Calculated properties

formula; symmetry; system; functional; remark; result
monoclinic HgAg2GeSe3Te(0 1 0) surface; #8; 12.6-Å-thick slab; DFT (LDA); -; ionization potential (IP) 5.70 eV
C54 titanium disilicide(1 1 0) surface; #70; 4.1-Å-thick slab; DFT (r2SCAN); -; "mean distance to the closest neighbouring atom 2.432 Å; height difference between the highest and lowest nuclei in the film 3.016 Å; minimum interatomic distance 2.406 Å"
cubic iron monoaluminide; #221; Cr-on-Al substitution (Cr_Al), 1 out of 16; DFT-PBEsol; -; "unit-cell edge length a 2.837 Å; avg. dopant–NN distance (8 neighbors) 2.405 Å; relative change in volume per atom -0.862 %"
monoclinic Sr4PSbCl2; #10; -; DFT (r2SCAN); -; bulk modulus B0 29 GPa
orthorhombic InAg2(0 1 0) surface; #62; 8.4-Å-thick slab; hybrid DFT (HSE06); doubtful: it includes the strain energy of another functional's geometry; surface energy σ 0.76 J/m2
SrCaSn; P31m; neutral Sn vacancy (next to 6 Ca and 3 Sr), 27-atom cell; MS2; doubtful: the moment doesn't fit the electron count, so bands are partly filled on this k-mesh; "net spin magnetic moment per cell 1.75 μ_B; largest atomic spin magnetic moment 0.061 μ_B"
tetragonal ZnPt2CaSi; #129; neutral vacancy on the Si sublattice (V_Si), 30-atom supercell; hybrid DFT (HSE06); -; D(E) averaged from about 0.4 eV below to about 0.4 eV above EF 0.355 states/eV per atom
orthorhombic Ir5Ru(1 0 0) surface; #65; 5.7-Å-thick slab; DFT (LDA); doubtful: it includes the strain energy of another functional's geometry; surface energy σ 4.00 J/m2
orthorhombic InCuAu3; #59; -; DFT-PBEsol; -; volume 17.9 A^3/atom
platinum; -; slab model of the (111) surface, ~9 Å thick, outermost Pt replaced by Pd; HISS; -; computed bandgap energy 0.00 eV
tetragonal Ga2Ti6N; #123; neutral Ga-on-Ti antisite defect (Ga_Ti) (14-fold site), 36-atom supercell, referenced to the pure elements; r2SCAN+SOC; -; defect formation enthalpy ΔHf 2.50 eV
triclinic Ge8SnSe7; #1; well-separated dopants; rVV10; doubtful; binding energy Eb of the defect pair (negative for attraction) -0.146 eV
CaSb2F12; C2; sheet, 1 layer; DFT (LDA); -; hole conductivity effective mass (directional harmonic mean) 5.015 m₀
hexagonal PdHfSi(10-10) surface; #189; 7.6-Å-thick slab; DFT (r2SCAN); -; "mean distance to the closest neighbouring atom 2.556 Å; height difference between the highest and lowest nuclei in the film 5.886 Å; minimum interatomic distance 2.435 Å"
tetragonal Cu4Ni(1 1 0) surface; #87; 11.9-Å-thick slab; DFT-PBEsol; -; D(E) averaged from about 0.2 eV below to about 0.2 eV above EF 0.430 states/eV per atom
C15 Co2Hf; #227; Fe-on-Co substitution (Fe_Co), 1 out of 16; DFT (r2SCAN); -; energy of substitution 0.12 eV
monoclinic ordered In0.875Al0.125P0.25Sb0.75; #6; Sn-on-P substitution (Sn_P) (next to 4 In), 1 out of 4; DFT (r2SCAN); -; "unit-cell edge length a 9.028 Å; b-axis length 4.484 Å; c-axis lattice parameter 12.84 Å; avg. dopant–NN distance (4 neighbors) 2.795 Å; relative change in volume per atom 1.676 %"
trigonal ordered KPbAs0.5Sb0.5; #156; Se-on-Sb substitution (Se_Sb), 1 out of 4; DFT (r2SCAN); doubtful; energy of substitution -0.60 eV
monoclinic V2TaN(0 0 1) surface; #12; 8.4-Å-thick slab; HLE17; doubtful; work function 3.70 eV
rhombohedral Cu2NiBa(11-20) surface; #166; 8.3-Å-thick slab; vdW-DF3-opt1; doubtful: it includes the strain energy of another functional's geometry; surface energy σ 1.08 J/m2
Zr3FeCu; C2/m; -; hybrid DFT (HSE06); -; computed bandgap energy 0.00 eV
monoclinic Bi2Sb4Se3Te6; #8; 2D sheet, 1 ML; PBEsol+D3(BJ); -; computed smallest direct gap 0.940 eV
tetragonal CuBa2N2(1 0 0) surface; #139; 8.0-Å-thick slab; DFT-PBEsol; -; surface energy σ 0.74 J/m2
tetragonal RhCrTi2; #123; neutral vacancy on the Cr sublattice (V_Cr), 32-atom supercell; DFT (r2SCAN); -; D(E) averaged from about 0.4 eV below to about 0.4 eV above EF 0.875 states/eV per atom
orthorhombic AlPt6Mg5; #71; -; SevenNet-0 (machine-learned potential); without LO-TO splitting; maximum zone-center phonon frequency (no LO-TO splitting) 311 cm^-1
monoclinic In2Ag3Ca2(1 0 0) surface; #12; 5.1-Å-thick slab; rMS-RPBEl; doubtful; D(E) averaged from about 0.2 eV below to about 0.2 eV above EF 0.491 states/eV per atom
monoclinic BaHBr2; #6; -; rSCAN; doubtful: it includes the strain energy of another functional's geometry; formation energy -1.96 eV atom⁻¹
rhombohedral Sc2SbS; #160; neutral vacancy on the Sc sublattice (V_Sc) (site 2 of 2), 28-atom supercell; DFT (r2SCAN); -; "mean outward displacement of first-shell atoms from the defect site 0.091 Å; largest atomic shift in the host crystal 0.093 Å"
vanadium aluminum carbide MAX phase; -; Cu-on-vanadium substitution (Cu_V), 1 out of 16; hybrid DFT (HSE06); -; energy of substitution 2.66 eV
tetragonal MoW4Nb3; #123; neutral vacancy on the Nb sublattice (V_Nb) (site 2 of 2), 32-atom supercell, referenced to the pure elements; DFT-PBEsol; -; defect formation enthalpy ΔHf 5.04 eV
Sn2S3Te; -; neutral S vacancy (site 1 of 2) in a sheet, 36-atom cell; HISS; -; "computed largest gap near EF 0.798 eV; computed E_LUMO − E_HOMO 0.798 eV"
tetragonal BiY2O2; #139; In-on-Bi substitution (In_Bi), 1 out of 5; hybrid DFT (HSE06); -; D(E) averaged from about 0.4 eV below to about 0.4 eV above EF 0.140 states/eV per atom